First-principles data

Within r²SCAN+rVV10, the tetragonal polymorph of Hf0.5Zr0.5O2 (P42/nmc) with titanium replacing 37.5% of the host cations (stress-free, one quasi-random Ti12Hf10Zr10O64 cell) (remark: not checked against measurements; the tetragonal cell is distorted, and is tetragonal only on average) is found to have a Hill-averaged bulk modulus of 186 GPa and a GH of 52 GPa. vacancy-compensated Sc-doped Pca2₁ HfO2, Sc on 18.8% of cation sites and vacancies on 4.69% of O sites (stress-free, one quasi-random Hf26Sc6O61 cell) was studied in r²SCAN+rVV10 (remark: not checked against measurements; the polar phase is strongly distorted; a more distorted form of the stress-free polar phase is lower), where its Hill-averaged bulk modulus equals 197 GPa and its GH equals 88 GPa. Within r²SCAN+rVV10, tetragonal (P42/nmc) ZrO2 co-doped with La on 3.12% and Al on 3.12% of the cation sites, with compensating vacancies on 1.56% of the O sites (stress-free, one quasi-random Zr30LaAlO63 cell) (remark: not checked against measurements) is found to have a Hill-averaged bulk modulus of 174 GPa and a GH of 65 GPa. Within LDA, polar orthorhombic (Pca21) Hf0.5Zr0.5O2 with Si on 3.12% of the cation sites (stress-free, one quasi-random Zr16Hf15SiO64 cell) (remark: not checked against measurements) is found to have a Hill-averaged bulk modulus of 227 GPa and a GH of 111 GPa. polar orthorhombic (Pca21) ZrO2 with Ca on 3.12% of the cation sites and Nb on 6.25% of the cation sites (stress-free, one quasi-random Zr29Nb2CaO64 cell) was studied in r2SCAN (remark: not checked against measurements), where its Hill-averaged bulk modulus equals 195 GPa and its GH equals 103 GPa. Within r²SCAN+rVV10, P42/nmc-phase Hf0.25Zr0.75O2 whose cation sites are 3.12% Ca and whose O sites are 1.56% vacant, the vacancies compensating the dopant (stress-free, one quasi-random Zr24Hf7CaO63 cell) (remark: not checked against measurements) is found to have a Hill-averaged bulk modulus of 190 GPa and a GH of 73 GPa. Within r²SCAN+rVV10, P21/c monoclinic HfO2 doped with Zr on 50% of cation sites, dopants filling adjacent cation planes in turn, planes normal to b of the polar phase (stress-free, Hf16Zr16O64 cell) (remark: not checked against measurements) is found to have a Hill-averaged bulk modulus of 180 GPa and a GH of 99 GPa. Within PBEsol, polar orthorhombic (Pca21) ZrO2 with Mg on 6.25% of the cation sites and compensating vacancies on 3.12% of the O sites (stress-free, one quasi-random Zr30Mg2O62 cell) (remark: not checked against measurements) is found to have a Hill-averaged bulk modulus of 194 GPa and a GH of 85 GPa. Pca2_1 HfO2:Si with 3.12% Si on the cation sublattice and 1.56% uncompensated O vacancies on the O sublattice (stress-free, one quasi-random Hf31SiO63 cell) was studied in LDA (remark: not checked against measurements), where its Hill-averaged bulk modulus equals 232 GPa and its GH equals 114 GPa. ZrO2 (polar orthorhombic, Pca2_1) with Sc on 6.25% of cation sites and O-site vacancies of which 1.56% of O sites are compensating and 1.56% uncompensated (stress-free, one quasi-random Zr30Sc2O62 cell) was studied in LDA (remark: not checked against measurements), where its Hill-averaged bulk modulus equals 219 GPa and its GH equals 100 GPa. polar orthorhombic (Pca21) ZrO2 with V on 12.5% of the cation sites and N on 6.25% of the anion sites (stress-free, one quasi-random Zr28V4O60N4 cell) was studied in HSE06 (remark: not checked against measurements; the polar phase is strongly distorted; a more distorted form of the stress-free polar phase is lower), where its Hill-averaged bulk modulus equals 170 GPa and its GH equals 73 GPa. polar orthorhombic (Pca21) Hf0.5Zr0.5O2 with Mg on 3.12% of the cation sites and compensating vacancies on 1.56% of the O sites (stress-free, one quasi-random Zr16Hf15MgO63 cell) was studied in PBEsol (remark: not checked against measurements), where its Hill-averaged bulk modulus equals 207 GPa and its GH equals 101 GPa.